Q: What does r2SCAN+rVV10 give for the reaction Mo(NtBu)2(NMe2)2 → Mo(NtBu)2(NMe2)* + NMe2* (Mo(NtBu)2(NMe2)2 = bis(tert-butylimido)bis(dimethylamido)molybdenum) on TiN(100) (clean surface) (lateral cell area: 1.78 nm²)?
A: The atoms-in-molecules (AIM) charge of the reacting Ti atom at the transition state is 1.91 e, the atoms-in-molecules (AIM) charge of the reacting Mo atom at the transition state is 1.49 e and the atoms-in-molecules (AIM) charge of the reacting N atom at the transition state is -1.20 e.